First-principles data

According to r2SCAN with HSE06 band edges, GdSi on Si(001), with segregated In (remark: this method failed its lab check; 4f levels left out) has an electron barrier of 0.42 eV and a hole barrier of 0.70 eV.
According to r2SCAN+rVV10, hexagonal Na₃Sb (101̄1) deposited on trigonal SrMg₂As₂ (101̄1) has a work of separation of 0.71 J/m², a shortest distance across of 2.80 Å and an interface dipole of -0.67 eV.
According to a dielectric-dependent hybrid+SOC, β-Ga0.5Al1.5O3/β-AlGa0.75In0.25O3, pseudomorphic on β-AlGa0.75In0.25O3(010) (remark: this method failed a lab check: barrier for holes) has a hole barrier from the first layer into the second of -0.065 eV.
According to a dielectric-dependent hybrid+SOC, LaScO₃/Ba₀.₅Sr₀.₅Sn₀.₇₅Ge₀.₂₅O₃, pseudomorphic on LaScO₃(001) has a hole barrier from the first layer into the second of 0.382 eV, a computed first layer's gap of 6.168 eV and a computed second layer's gap of 3.117 eV.
According to r2SCAN+rVV10 with HSE06 band edges, orthorhombic Ag₂GeO₃ (011) deposited on tetragonal SnO₂ (100) has a valence offset (film less substrate) of 1.53 eV and a conduction offset (film less substrate) of -0.09 eV.
According to r2SCAN+rVV10, Pm-3m PrMg(110) on F-43m GaAs(110) (remark: this method failed a lab check: work of separation) has a work of separation of 2.10 J/m².
At the r2SCAN+rVV10 level, rhombohedral RbYS₂ (112̄0) deposited on cubic SiGe (110) shows a work of separation of 1.04 J/m², a shortest distance across of 2.20 Å and an interface dipole of -2.14 eV.
At the r2SCAN+rVV10 level, orthorhombic Si₂N₂O (010) deposited on body-centered cubic Ta (100) (remark: an idealized interface; this method failed its lab check) shows an inverse interface capacitance with relaxed ions of -1.0 m²/F and an added equivalent oxide thickness with relaxed ions of -0.4 Å.
At the r2SCAN meta-GGA level, an InNi gate electrode on a-Al₂O₃ (remark: a learned potential made the glass; this method failed a lab check: effective work function on HfO₂) shows an effective work function of 3.985 eV.
According to r2SCAN+rVV10, tetragonal Cu₂ZnGeS₄ (001) deposited on tetragonal SrWO₄ (001) has a work of separation of 0.67 J/m², a shortest distance across of 2.22 Å and an interface dipole of 0.63 eV.
At the a dielectric-dependent hybrid+SOC level, β-Ga₁.₇₅Al₀.₂₅O₃/β-In₀.₅Al₁.₅O₃, pseudomorphic on β-Ga₂O₃(001) (remark: this method failed a lab check: barrier for holes) shows a hole barrier from the first layer into the second of 0.291 eV.
At the r2SCAN meta-GGA level, a crystalline Mo₃HfC₄ gate electrode on a-ZrO₂, interfacial oxygen 7 nm⁻² (remark: a learned potential made the glass) shows a work function of the parted electrode of 5.394 eV.
At the r2SCAN+rVV10 with HSE06 band edges level, Cu (111)/orthorhombic perovskite-type LaScO₃ (100) shows an electron barrier of 2.48 eV.
According to r2SCAN+rVV10, rhombohedral GeTe (112̄0) deposited on cubic La₂Hf₂O₇ (110) has a work of separation of 0.51 J/m², a shortest distance across of 1.84 Å and an interface dipole of 1.12 eV.
According to r2SCAN+rVV10 with HSE06 band edges, monoclinic As₂Se₃ (010) deposited on orthorhombic InOF (101) has a valence offset (film less substrate) of 2.12 eV and a conduction offset (film less substrate) of 0.94 eV.
At the r2SCAN+rVV10 level, CrSi2-type NbGe₂ (101̄1) deposited on polar orthorhombic ZrO₂ (100) shows a shortest distance across of 2.03 Å and an interface dipole of -0.24 eV.